Calculated properties

LAK on r2SCAN geometries run on amorphous InGaZnO4 (a-InGaZnO4), Ga atom (neighbours O at 1.79, 1.85, 1.88 and 1.92 Å; nearest metal Ga at 3.09 Å; 2.33 Å from the defect) at interstitial H (charge +1; as a hydroxyl; nearest metals Zn at 2.2 Å, Ga at 2.3 Å, In at 2.4 Å, In at 2.6 Å and Zn at 2.7 Å) (remark: such values missed their lab check; a learned potential made the glass; the sign means little, as η is near 1) finished: ⁷¹Ga quadrupole coupling C_Q (eQV_zz/h) = 20.4 MHz, η (EFG) = 0.94